First-principles data

Within r²SCAN, tetragonal Ru2Al3 (space group No. 139) is found to have a crystal density of 6.93 g/cm³, a formation energy ΔEcp relative to the most competing phases of -19 meV per atom and a density of states at the Fermi level of 0.23 per eV per atom.

Within r²SCAN, K2AgSb (space group Cmcm) is found to have a crystal density of 3.73 g/cm³, a formation energy ΔEcp relative to the most competing phases of -28 meV per atom and a crystal binding energy relative to isolated atoms of 2.29 eV atom⁻¹.

LiBaSbS3 (space group Pbam) was studied in r²SCAN, where its crystal density equals 3.75 g/cm³, its formation energy ΔEcp relative to the most competing phases equals -23 meV per atom and its crystal binding energy relative to isolated atoms equals 3.91 eV atom⁻¹.

tetragonal Pd3Zn (space group No. 139) was studied in r²SCAN, where its crystal density equals 10.99 g/cm³, its formation energy ΔEcp relative to the most competing phases equals 24 meV per atom, its crystal binding energy relative to isolated atoms equals 3.78 eV atom⁻¹ and its density of states at the Fermi level equals 0.56 per eV per atom.

Within r²SCAN, LaCoGe2 (space group Cmcm) is found to have a crystal density of 7.34 g/cm³, a formation energy ΔEcp relative to the most competing phases of -22 meV per atom, a crystal binding energy relative to isolated atoms of 4.76 eV atom⁻¹ and a density of states at the Fermi level of 0.34 per eV per atom.

Within r²SCAN, orthorhombic ZrTi2PdO (space group No. 63) is found to have a crystal density of 6.98 g/cm³, a formation energy ΔEcp relative to the most competing phases of 49 meV per atom, a crystal binding energy relative to isolated atoms of 5.81 eV atom⁻¹ and a density of states at the Fermi level of 0.57 per eV per atom.

Within r²SCAN+rVV10, rhombohedral Nb3N2 (space group No. 167) is found to have a crystal density of 8.24 g/cm³, a formation energy ΔEcp relative to the most competing phases of 32 meV per atom, a crystal binding energy relative to isolated atoms of 7.18 eV atom⁻¹ and a density of states at the Fermi level of 0.50 per eV per atom.

Within r²SCAN, HgBeSi2N4 (space group I-4) is found to have a crystal density of 6.50 g/cm³, a formation energy ΔEcp relative to the most competing phases of 391 meV per atom and a crystal binding energy relative to isolated atoms of 4.78 eV atom⁻¹.

Within r²SCAN, orthorhombic ZnHfN2 (space group No. 33) is found to have a crystal density of 8.44 g/cm³, a formation energy ΔEcp relative to the most competing phases of 56 meV per atom and a crystal binding energy relative to isolated atoms of 5.47 eV atom⁻¹.

hexagonal HfTi6Sn4 (space group No. 187) was studied in r²SCAN, where its crystal density equals 7.01 g/cm³, its formation energy ΔEcp relative to the most competing phases equals 148 meV per atom, its crystal binding energy relative to isolated atoms equals 4.58 eV atom⁻¹ and its density of states at the Fermi level equals 0.65 per eV per atom.

orthorhombic Ag3Au4 (space group No. 71) was studied in r²SCAN, where its crystal density equals 15.15 g/cm³, its formation energy ΔEcp relative to the most competing phases equals 1 meV per atom, its crystal binding energy relative to isolated atoms equals 3.26 eV atom⁻¹ and its density of states at the Fermi level equals 0.25 per eV per atom.

Within r²SCAN, trigonal FeCoGa (space group No. 164) is found to have a crystal density of 8.54 g/cm³, a formation energy ΔEcp relative to the most competing phases of 75 meV per atom, a crystal binding energy relative to isolated atoms of 4.21 eV atom⁻¹ and a density of states at the Fermi level of 0.44 per eV per atom.

Within r²SCAN, MgCdSi2As4 (space group I-4) is found to have a crystal density of 4.32 g/cm³, a formation energy ΔEcp relative to the most competing phases of -2 meV per atom and a crystal binding energy relative to isolated atoms of 3.26 eV atom⁻¹.

Within r²SCAN, monoclinic Zr5TiN6 (space group No. 12) is found to have a crystal density of 6.97 g/cm³, a formation energy ΔEcp relative to the most competing phases of 44 meV per atom, a crystal binding energy relative to isolated atoms of 7.06 eV atom⁻¹ and a density of states at the Fermi level of 0.36 per eV per atom.

Within r²SCAN0, Ruddlesden-Popper SrSm2Al2O7 is found to have a crystal density of 6.82 g/cm³ and a formation energy ΔEcp relative to the most competing phases of -19 meV per atom.

NaYMnWO6 (space group P21) was studied in r²SCAN+U, where its crystal density equals 6.24 g/cm³ and its formation energy ΔEcp relative to the most competing phases equals -14 meV per atom.